Computed values

* ZnCdP2S6 in C2: r2SCAN+rVV10 mass per unit volume 3.44 g/cc, E_hull (compound itself excluded from the hull) 2 meV per atom
* NaSbBr2F2 in P1: DFT (r2SCAN) mass per unit volume 3.58 g/cc, cohesive energy Ec 3.15 eV atom⁻¹
* Sc2NSe in P63/mmc: DFT (r2SCAN) mass per unit volume 4.94 g/cc, E_hull (compound itself excluded from the hull) 82 meV per atom, cohesive energy Ec 5.77 eV atom⁻¹, DOS at the Fermi level 0.47 per eV per atom
* NiSi3 in R3m: DFT (PBEsol) mass per unit volume 4.01 g/cc, DOS at the Fermi level 0.40 per eV per atom
* BeCuLi in Imma: DFT (PBE) mass per unit volume 3.76 g/cc, E_hull (compound itself excluded from the hull) 60 meV per atom, cohesive energy Ec 2.98 eV atom⁻¹, DOS at the Fermi level 0.29 per eV per atom
* Sr8Sb4H2O in I4/mmm: r2SCAN+rVV10 mass per unit volume 4.68 g/cc, E_hull (compound itself excluded from the hull) 4 meV per atom, cohesive energy Ec 3.72 eV atom⁻¹
* ZrCl in R-3m: optB86b-vdW mass per unit volume 4.69 g/cc, E_hull (compound itself excluded from the hull) -32 meV per atom, DOS at the Fermi level 0.27 per eV per atom
* CaRhBeSi2 in P4/nmm: DFT (PBE) mass per unit volume 4.26 g/cc, E_hull (compound itself excluded from the hull) 83 meV per atom, cohesive energy Ec 4.63 eV atom⁻¹, DOS at the Fermi level 0.38 per eV per atom
* IrThSb in P6_3mc: DFT (r2SCAN) mass per unit volume 12.52 g/cc, cohesive energy Ec 6.17 eV atom⁻¹, DOS at the Fermi level 0.265 per eV per atom
* ScPSO7 in P1: DFT (r2SCAN) mass per unit volume 2.90 g/cc, E_hull (compound itself excluded from the hull) 43 meV per atom, cohesive energy Ec 5.42 eV atom⁻¹
* Zn4P2Se in R-3m: r2SCANh mass per unit volume 4.67 g/cc
* Hf9Mg4Li2N14 in P-3m1: r2SCAN+rVV10 mass per unit volume 9.96 g/cc, E_hull (compound itself excluded from the hull) 34 meV per atom, cohesive energy Ec 6.49 eV atom⁻¹, DOS at the Fermi level 0.10 per eV per atom
* La2O2Se in I4/mmm: DFT (r2SCAN) mass per unit volume 6.24 g/cc, E_hull (compound itself excluded from the hull) -114 meV per atom, cohesive energy Ec 6.61 eV atom⁻¹
* Cs3PSe4 in Pnma: r2SCAN+rVV10 mass per unit volume 4.23 g/cc, E_hull (compound itself excluded from the hull) -46 meV per atom, cohesive energy Ec 3.19 eV atom⁻¹
* AlPCl8 in F-43m: r2SCAN+D4 mass per unit volume 1.97 g/cc
* CsCu2S2 in I4/mmm: DFT (r2SCAN) mass per unit volume 4.96 g/cc, E_hull (compound itself excluded from the hull) -8 meV per atom, DOS at the Fermi level 0.62 per eV per atom